Computed values

When the aqueous reaction between the OH⁻ anion and Si(OH)2F-H that breaks the Si–H bond (3 further explicit waters, etchant at 1 mol/L, associative path) is calculated with LC-ωPBE-D3(BJ)/SMD//B3LYP-D4 (remark: this method missed its lab check; in ωB97M-V/SMD it lies below a neighboring minimum, so is no barrier from that side), the Gibbs free energy of TS3 (H transfer) relative to the separated reactants at 25 °C is 5.5 kJ mol⁻¹.
We ran ωB97M-V/SMD//B3LYP-D4 on aqueous acid attack by H3O⁺ on cluster-modeled GeO2 (Ge(OH)F2-OGe(OH)3) with hydrolytic Ge-O bond rupture (3 further explicit waters, etchant at 1 mol/L, associative path) (remark: this method missed its lab check; in ωB97M-V/SMD it lies below a neighboring minimum, so is no barrier from that side; probably too high, as the hydronium must stay beside the bond) and found that its Gibbs free energy of TS3 (H transfer) relative to the separated reactants at 25 °C is 15.0 kJ mol⁻¹.
We ran r2SCAN-D4/SMD//B3LYP-D4 on the aqueous cleavage of the Si-O bond of Si(OSiH3)(OH)2-OH (a cluster model of SiO2) by HF (3 further explicit waters, etchant at 1 mol/L, associative path) (remark: this method missed its lab check) and found that its Gibbs free energy of TS3 (Si-O bond cleavage) relative to the separated reactants at 25 °C is 29.1 kJ mol⁻¹ and its ΔG of the product complex vs. separated reactants (25 °C) is -8.7 kJ mol⁻¹.
We ran PBE0-D3(BJ)/SMD//B3LYP-D4 on the aqueous cleavage of the Ge-O bond of GeCl(OH)2-OGeH3 (a cluster model of GeO2) by H3PO4 (3 further explicit waters, etchant at 1 mol/L, associative path) (remark: this method missed its lab check; in ωB97M-V/SMD it lies below a neighboring minimum, so is no barrier from that side) and found that its Gibbs free energy of TS3 (Ge-O bond cleavage) relative to the separated reactants at 25 °C is 25.2 kJ mol⁻¹.
When the attack of HF(aq) that breaks the Si–N bond of Si(OH)F2-NHSiH3 (a cluster representing silicon nitride) (3 further explicit waters, etchant at 1 mol/L, associative path) is calculated with PBE0-D3(BJ)/SMD//B3LYP-D4 (remark: this method missed its lab check; no saddle was found, so a constrained structure stands in for it), the Gibbs free energy of TS3 (Si-N bond cleavage) relative to the separated reactants at 25 °C is -2.9 kJ mol⁻¹.
We ran ωB97M-V/C-PCM//B3LYP-D4 on Si-Si bond cleavage in SiH2(OH)-SiH2SiH3 (a cluster model of silicon) by HF in aqueous solution (3 further explicit waters, etchant at 1 mol/L, associative path) (remark: this method missed its lab check; in ωB97M-V/SMD it lies below a neighboring minimum, so is no barrier from that side) and found that its Gibbs free energy of TS3 (H transfer) relative to the separated reactants at 25 °C is 60.7 kJ mol⁻¹.
When the cleavage of the Y–O bond by H3PO4 in water for the Y(OH)F(H2O)-OY(OH)2(H2O) cluster model of Y2O3 (3 further explicit waters, etchant at 1 mol/L, a path on which the metal first binds the new group) is calculated with ωB97M-V/C-PCM//B3LYP-D4 (remark: this method missed its lab check; in ωB97M-V/SMD it lies below a neighboring minimum, so is no barrier from that side; includes the metal's uptake of water; the metal may hold too few waters; forms with a further bridge, which can be much lower, were left out), the Gibbs free energy of TS3 (H transfer) relative to the separated reactants at 25 °C is -181.8 kJ mol⁻¹.
We ran ωB97M-V/SMD//B3LYP-D4 on the splitting of the Si–N linkage of Si(OSiH3)2(OH)-NHSiH3 (a molecular model of silicon oxynitride) by the OH⁻ anion in aqueous media (3 further explicit waters, etchant at 1 mol/L, associative path) (remark: this method missed its lab check; in ωB97M-V/SMD it lies below a neighboring minimum, so is no barrier from that side) and found that its free energy of the third transition state (Si-N bond breaking with hydrogen transfer) with respect to the isolated reactants at 25 °C is 23.8 kJ mol⁻¹.
When Si-N hydrolysis in Si(OH)3-N(SiH3)2 (SiN cluster model, aqueous, ethylenediamine-assisted) (3 further explicit waters, etchant at 1 mol/L, associative path) is calculated with LC-ωPBE-D3(BJ)/SMD//B3LYP-D4 (remark: this method missed its lab check; in ωB97M-V/SMD it lies below a neighboring minimum, so is no barrier from that side), the free energy of the third transition state (Si-N bond breaking with hydrogen transfer) with respect to the isolated reactants at 25 °C is 50.7 kJ mol⁻¹.
We ran ωB97M-V/C-PCM//B3LYP-D4 on the aqueous cleavage of the Si-Si bond of SiH3-SiH3 (a cluster model of silicon) by F⁻ (3 further explicit waters, etchant at 1 mol/L, associative path) (remark: this method missed its lab check; no saddle was found, so a constrained structure stands in for it) and found that its ΔG(TS3, Si–O formation) vs. separated reactants at 25 °C is 79.4 kJ mol⁻¹.
When the aqueous cleavage of the Si-N bond of Si(OH)3-N(SiH3)2 (a cluster model of silicon nitride) by NH2OH (by its O) (3 further explicit waters, etchant at 1 mol/L, associative path) is calculated with ωB97M-V/SMD//B3LYP-D4 (remark: this method missed its lab check; in ωB97M-V/SMD it lies below a neighboring minimum, so is no barrier from that side), the Gibbs free energy of TS3 (Si-N bond cleavage) relative to the separated reactants at 25 °C is 54.7 kJ mol⁻¹.
When the aqueous cleavage of the Si-O bond of Si(OH)3-OSiH3 (a cluster model of SiO2) by water (helped by acetic acid) (3 further explicit waters, etchant at 1 mol/L, associative path) is calculated with r2SCAN-D4/SMD//B3LYP-D4 (remark: this method missed its lab check; in ωB97M-V/SMD it lies below a neighboring minimum, so is no barrier from that side), the Gibbs free energy of TS3 (H transfer) relative to the separated reactants at 25 °C is 62.8 kJ mol⁻¹.
We ran PBE0-D3(BJ)/SMD//B3LYP-D4 on Ge–O bond cleavage in GeF3-OSiH3 (a cluster model of SiGe oxide) by aqueous HF2⁻ (3 further explicit waters, etchant at 1 mol/L, associative path) (remark: this method missed its lab check; in ωB97M-V/SMD it lies below a neighboring minimum, so is no barrier from that side) and found that its Gibbs free energy of TS3 (H transfer) relative to the separated reactants at 25 °C is -77.9 kJ mol⁻¹.
When the aqueous cleavage of the Si-H bond of Si(GeH3)3-H (a cluster model of SiGe) by OH⁻ (3 further explicit waters, etchant at 1 mol/L, associative path) is calculated with ωB97M-V/SMD//B3LYP-D4 (remark: this method missed its lab check; in ωB97M-V/SMD it lies below a neighboring minimum, so is no barrier from that side), the Gibbs free energy of TS3 (H transfer) relative to the separated reactants at 25 °C is 62.3 kJ mol⁻¹.
We ran ωB97M-V/C-PCM//B3LYP-D4 on the attack of HF(aq) that breaks the Si–N bond of Si(OH)3-NHSiF3 (a cluster representing silicon nitride) (3 further explicit waters, etchant at 1 mol/L, associative path) (remark: this method missed its lab check; in ωB97M-V/SMD it lies below a neighboring minimum, so is no barrier from that side) and found that its Gibbs free energy of TS3 (Si-N bond cleavage) relative to the separated reactants at 25 °C is 9.0 kJ mol⁻¹.
We ran ωB97M-V/SMD//B3LYP-D4 on hydrolytic Si–N scission mediated by aqueous NH3 in a Si(NHSiH3)3-NH2 cluster representing silicon nitride (3 further explicit waters, etchant at 1 mol/L, associative path) (remark: this method missed its lab check; in ωB97M-V/SMD it lies below a neighboring minimum, so is no barrier from that side) and found that its Gibbs free energy of TS3 (Si-N bond cleavage) relative to the separated reactants at 25 °C is 6.9 kJ mol⁻¹.
When acid hydrolysis of the Si–C bond in the low-k organosilicate cluster model SiF3-CH3 by aqueous H3O⁺ (3 further explicit waters, etchant at 1 mol/L, associative path) is calculated with ωB97M-V/SMD//B3LYP-D4 (remark: this method missed its lab check; in ωB97M-V/SMD it lies below a neighboring minimum, so is no barrier from that side; probably too high, as the hydronium must stay beside the bond), the Gibbs free energy of TS3 (Si-O bond cleavage) relative to the separated reactants at 25 °C is 93.6 kJ mol⁻¹.
We ran ωB97M-V/C-PCM//B3LYP-D4 on aqueous H2O2/F⁻ oxidation of the Ge-Si bond in a GeH2(SiH3)-SiH3 cluster representing SiGe (3 further explicit waters, etchant at 1 mol/L, its parts already together, multistep oxidation) (remark: this method missed its lab check; no saddle was found, so a constrained structure stands in for it) and found that its ΔG(TS3, Si–O formation) vs. separated reactants at 25 °C is 53.0 kJ mol⁻¹.
We ran ωB97M-V/SMD//B3LYP-D4 on cleavage by F⁻ in water of the Si–N bond of a corner SiF-NH unit in the silicon nitride cage cluster Si4(NH)6 with its remaining corners capped by H (3 further explicit waters, etchant at 1 mol/L, associative path) (remark: this method missed its lab check; in ωB97M-V/SMD it lies below a neighboring minimum, so is no barrier from that side) and found that its Gibbs free energy of TS3 (Si-N bond cleavage) relative to the separated reactants at 25 °C is 38.8 kJ mol⁻¹.
When Si–O bond cleavage in SiF3-OSi(OH)3 (SiO2 cluster model) by HF with HCl in aqueous solution (3 further explicit waters, etchant at 1 mol/L, its parts already together, associative path) is calculated with PBE0-D3(BJ)/SMD//B3LYP-D4 (remark: this method missed its lab check; in ωB97M-V/SMD it lies below a neighboring minimum, so is no barrier from that side), the Gibbs free energy of TS3 (H transfer) relative to the separated reactants at 25 °C is 25.6 kJ mol⁻¹.
When the aqueous cleavage of the Si-Si bond of SiH2(OH)-SiH2PH2 (a cluster model of phosphorus-doped silicon) by HF2⁻ (3 further explicit waters, etchant at 1 mol/L, associative path) is calculated with ωB97M-V/C-PCM//B3LYP-D4 (remark: this method missed its lab check; in ωB97M-V/SMD it lies below a neighboring minimum, so is no barrier from that side), the G(TS3, 3 H transfers) − ΣG(isolated reactants) at 25 °C is 45.6 kJ mol⁻¹.
We ran ωB97M-V/SMD//B3LYP-D4 on the cleavage of the Si–O bond by HF in water for the Si(OH)3-OSiH3 cluster model of SiO2 (6 further explicit waters, etchant at 1 mol/L, associative path) (remark: this method missed its lab check; in ωB97M-V/SMD it lies below a neighboring minimum, so is no barrier from that side) and found that its Gibbs free energy of TS3 (Si-O bond cleavage) relative to the separated reactants at 25 °C is 37.0 kJ mol⁻¹.
We ran ωB97M-V/SMD//B3LYP-D4 on Si-C cleavage by OH⁻(aq) in SiF3-CH(SiH3)2 (cluster model for SiC or SiCO) (3 further explicit waters, etchant at 1 mol/L, associative path) (remark: this method missed its lab check; in ωB97M-V/SMD it lies below a neighboring minimum, so is no barrier from that side) and found that its G(TS3, 4 H transfers) − ΣG(isolated reactants) at 25 °C is 44.0 kJ mol⁻¹.
We ran DLPNO-CCSD(T)/CBS//B3LYP-D4 plus ωB97M-V/SMD solvation on the acid-hydrolytic rupture of the Si–N linkage of SiF3-NH2 (a molecular model of silicon nitride) by H3O⁺ in aqueous media (3 further explicit waters, etchant at 1 mol/L, associative path) (remark: this method missed its lab check; a structure keeps a stray imaginary mode; probably too high, as the hydronium must stay beside the bond) and found that its Gibbs free energy of TS3 (H transfer) relative to the separated reactants at 25 °C is -9.1 kJ mol⁻¹.
We ran ωB97M-V/SMD//B3LYP-D4 on F⁻-mediated splitting of SiH3-GeH3 (SiGe model cluster) at its Si–Ge bond under aqueous conditions (3 further explicit waters, etchant at 1 mol/L, associative path) (remark: this method missed its lab check; no saddle was found, so a constrained structure stands in for it) and found that its ΔG(TS3, Si–O formation) vs. separated reactants at 25 °C is 61.5 kJ mol⁻¹.
We ran LC-ωPBE-D3(BJ)/SMD//B3LYP-D4 on GeCl3–OGeH3 + H2O (aqueous Ge–O cleavage, GeO2 cluster model) (3 further explicit waters, in pure water, associative path) (remark: this method missed its lab check; in ωB97M-V/SMD it lies below a neighboring minimum, so is no barrier from that side) and found that its Gibbs free energy of TS3 (H transfer) relative to the separated reactants at 25 °C is 26.7 kJ mol⁻¹.
When cleavage by F⁻ in water of the Si–N bond of a corner Si(NH2)-NH unit in the silicon nitride cage cluster Si4(NH)6 with its remaining corners capped by H (3 further explicit waters, etchant at 1 mol/L, associative path) is calculated with ωB97M-V/SMD//B3LYP-D4 (remark: this method missed its lab check; in ωB97M-V/SMD it lies below a neighboring minimum, so is no barrier from that side), the Gibbs free energy of TS3 (Si-N bond cleavage) relative to the separated reactants at 25 °C is 39.8 kJ mol⁻¹.
We ran ωB97M-V/C-PCM//B3LYP-D4 on the reaction of Si(NH2)2F-NHSiH3 (Si3N4 cluster model) with two HF in water to break the Si–N bond (3 further explicit waters, etchant at 1 mol/L, its parts already together, associative path) (remark: this method missed its lab check; in ωB97M-V/SMD it lies below a neighboring minimum, so is no barrier from that side) and found that its ΔG(TS3, Si–F formation) vs. separated reactants at 25 °C is -46.6 kJ mol⁻¹.
When the aqueous cleavage of the Al-O bond of [Al(OH)3-OSi(OH)3]⁻ (a cluster model of a silicate of Al) by HF (3 further explicit waters, etchant at 1 mol/L, a path on which the metal first binds the new group) is calculated with r2SCAN-D4/SMD//B3LYP-D4 (remark: this method missed its lab check; in ωB97M-V/SMD it lies below a neighboring minimum, so is no barrier from that side; includes the metal's uptake of water; the metal may hold too few waters; forms with a further bridge, which can be much lower, were left out), the Gibbs free energy of TS3 (Al-O bond cleavage) relative to the separated reactants at 25 °C is -5.9 kJ mol⁻¹.
When the Si–Si bond-breaking reaction between OH⁻ and SiH(GeH3)(SiH3)-SiH3, a cluster model for SiGe, in water (3 further explicit waters, etchant at 1 mol/L, associative path) is calculated with PBE0-D3(BJ)/SMD//B3LYP-D4 (remark: this method missed its lab check; in ωB97M-V/SMD it lies below a neighboring minimum, so is no barrier from that side), the Gibbs free energy of TS3 (H transfer) relative to the separated reactants at 25 °C is 49.2 kJ mol⁻¹.
When Si–O bond cleavage in SiF3-OSi(OH)3 (SiO2 cluster model) by HF with H3PO4 in aqueous solution (3 further explicit waters, etchant at 1 mol/L, its parts already together, associative path) is calculated with ωB97M-V/C-PCM//B3LYP-D4 (remark: this method missed its lab check; in ωB97M-V/SMD it lies below a neighboring minimum, so is no barrier from that side), the Gibbs free energy of TS3 (H transfer) relative to the separated reactants at 25 °C is 28.4 kJ mol⁻¹ and the Gibbs free energy of the fourth transition state (H transfer) relative to the separated reactants at 25 °C is 34.4 kJ mol⁻¹.
When the aqueous cleavage of the Si-Ge bond of SiH(GeH3)(OH)-GeH3 (a cluster model of SiGe) by HF (3 further explicit waters, etchant at 1 mol/L, associative path) is calculated with ωB97M-V/SMD//B3LYP-D4 (remark: this method missed its lab check; in ωB97M-V/SMD it lies below a neighboring minimum, so is no barrier from that side), the G(TS3, 2 H transfers) − ΣG(isolated reactants) at 25 °C is 52.0 kJ mol⁻¹.